Compound	Case	Method	Remark	E_bind per atom, free-atom reference (positive = stable) [eV]
cluster of 4 Nb atoms on adsorbate-free Si(100) in the p(2×2) buckled-dimer reconstruction	lowest form found, unreacted with the surface	rev-vdW-DF2	the same calculation in r2SCAN+rVV10 missed its lab check; an atom lies within the surface; may include a change of the surface itself; the program warned about an electronic state; a cluster fell apart in this method; the flat form isn't level	6.65